Computed values

According to vdW-DF-cx, Sb4(PO4)3(SO4) (Cm) (remark: the magnetic order is undecided) has a magnetic moment of 0.04 Bohr magnetons per atom. According to band alignment in G0W0 (on r2SCAN's bands), the Bi2Mg2Te5 (0001) surface (P-3m1) (against: Si) has a quasiparticle ionisation energy (IE) from G_0W_0 of 5.35 eV, an E_vac − E_CBM (G_0W_0) of 4.30 eV, a G₀W₀ quasiparticle conduction-band discontinuity at the lowest-energy face with respect to Si of 0.31 eV, an energy barrier for hole injection from silicon at the most stable face in one-shot GW of -0.58 eV and a lower of the G0W0 electron and hole injection barriers from silicon of -0.58 eV. At the r2SCAN level, the O3-NaVO2 (0001) surface shows a specific surface energy of 1.14 J/m². At the r2SCAN level, the (20-3) surface of Ti5Al2 (C2/m) shows a specific surface energy of 1.89 J/m². At the r2SCAN level, the (010) surface of MnP-type PdGe (Pnma) (slab: large) shows a ΔE_CO* (r2SCAN) of -0.773 eV. According to r2SCAN+rVV10, the Zn2NBr (1 0 0) surface (Pna21) (atoms: as cut) has an IE (semilocal DFT) of 5.79 eV and a χ (semilocal DFT) of 3.30 eV. At the PBEsol level, La2C (R-3m) shows a shear modulus of elasticity of 11 GPa and a tensile modulus of 31 GPa. At the r2SCAN+rVV10 level, SbTeSe4 (P2/m) shows a density ρ of 5.78 g cm⁻³, a formation energy ΔE_cp relative to the most competing phases of 39 meV per atom, an E_coh per atom of 2.76 eV atom⁻¹ and a N(E_F) of 0.39 per eV per atom. According to LDA, Pd3Se4 (Fd-3m) (compare: mixture) has a DFT-LDA atomic volume of 19.87 Å³ per atom and a LDA formation energy of -0.319 eV atom⁻¹. At the r2SCAN+U level, NiVO4 (C2/m) shows a density ρ of 4.32 g cm⁻³, a formation energy ΔE_cp relative to the most competing phases of 125 meV per atom and a N(E_F) of 0.17 per eV per atom. At the r2SCAN level, Co5Au3 (Cmmm) shows a shear modulus of elasticity of 62 GPa and a tensile modulus of 165 GPa. According to r2SCAN, Gd7LuMo12O48 (Cm) has a formation enthalpy of -2.69 eV atom⁻¹. At the r2SCAN level, the (011) surface of Y2In (Pnma) shows a specific surface energy of 1.18 J/m². According to r2SCAN+rVV10, B2 CaCd (Pm-3m) has a calculated bandgap energy of 0.00 eV. At the r2SCAN level, the Ag2InAlSe4 (1 1 0) surface (I-4) (remark: perhaps lowered by a distortion) shows a specific surface energy of 0.60 J/m². At the PBEsol level, the (110) surface of Nb2OsB2 (P4/mnc) shows a specific surface energy of 3.35 J/m². According to r2SCAN0, Bi11SbF36 (C2) has a magnetic moment of 0.00 Bohr magnetons per atom. According to r2SCAN, the PrNi5Sn (10-10) surface (P63/mmc) has a specific surface energy of 1.52 J/m². At the r2SCAN level, the Ti6IrZn (1 1 0) surface (Pm-3) shows a specific surface energy of 2.10 J/m². According to r2SCAN+U, Sr2CoSi2O7 (P-421m) has a V/N of 13.9 Å³ per atom. According to r2SCAN, La3ZnN (Pm-3m) has an incompressibility of 65 GPa. At the r2SCAN+rVV10 level, MnTa2Se6 (C2/m) (remark: the magnetic order is undecided) shows a magnetic moment of 0.44 Bohr magnetons per atom. At the r2SCAN+rVV10 level, Pd2Se3 (Pmmn) shows an exfoliation energy (E_exf) of 18.3 meV Å⁻² and an E_exf (no vdW term) of 3.87 meV Å⁻². According to r2SCAN+rVV10, CuScSnS3 (Cmc21) has a shear modulus of elasticity of 35 GPa and a tensile modulus of 84 GPa. At the r2SCAN level, the (121) surface of NiGa2O4 (Imma) shows a specific surface energy of 1.65 J/m². At the r2SCAN+rVV10 level, YMoN3 (C2/c) shows a density ρ of 5.24 g cm⁻³, a formation energy ΔE_cp relative to the most competing phases of -37 meV per atom and an E_coh per atom of 6.09 eV atom⁻¹. According to r2SCAN, Ba3Nb4O12 (P4/mmm) has a magnetic moment of 0.00 Bohr magnetons per atom. At the r2SCAN level, the Pt3Sn2 (3 0 2) surface (Pnma) shows an E_vac − E_F of 4.79 eV. At the r2SCAN+rVV10 level, the Bi3TeS6 (0 0 1) surface (P-1) shows a specific surface energy of 0.34 J/m². At the r2SCAN level, the (100) surface of Ti4InN (C2/m) shows an E_vac − E_F of 3.47 eV. According to an optimally tuned hybrid (PBE-based, with a spin-orbit correction), Lu2UO6 (Immm) has a calculated difference between the minimum direct gap and the fundamental gap with the optimally tuned hybrid functional of 0.10 eV. At the r2SCAN level, Sc2AgSi2 (P4/mbm) shows a magnetic moment of 0.00 Bohr magnetons per atom.